Simulation summary

## Mo solute at the (11-24)[1-100] symmetrical tilt grain boundary in hcp Ru, areal solute density 1/0.65 nm⁻²
PBEsol results
remark: only its sign in r2SCAN was checked against measurements
ΔW_sep per solute atom (Rice-Wang), solute at the most stable site of either fracture surface, negative for embrittlement: -0.08 eV

## interstitial H at the metastable form of the coincidence interface of Al-terminated θ-CuAl2(001) with N-terminated WC-type TaN(0001), 1 solute per 1.08 nm², 3:15 surface unit cell match, twist angle 15°, TaN strain 0.1% and -3.7%
PBEsol results
remark: the same calculation in r2SCAN missed its lab check; an idealized interface, with no sites tried inside the TaN; the clean interface may be only metastable; a lower structure may exist; the fracture surfaces are metastable; the conductor would break within itself first
solute-induced change in the work of separation per solute atom in the Rice-Wang model, solute on the CuAl₂ side after fracture (negative = embrittling): -0.01 eV

## substitutional Cl on the Al site at the Σ3 (111)[1-10] symmetric tilt grain boundary of CsCl-type RuAl, areal solute density 1/0.62 nm⁻²
RPBE results
remark: not checked against measurements; the fracture surfaces are metastable
ΔW_sep per solute atom (Rice-Wang), solute at the most stable site of either fracture surface, negative for embrittlement: -3.67 eV

## F at the Σ3 (111)[1-10] symmetric tilt grain boundary in fcc Rh, one solute atom per 0.75 nm²
r2SCAN results
remark: only its sign was checked against measurements; the host has moments that may be an artifact
ΔW_sep per solute atom (Rice-Wang), solute at the most stable site of either fracture surface, negative for embrittlement: -3.54 eV
solute-induced change in work of separation, with the solute at its most stable site on either fracture surface: -0.76 J m⁻²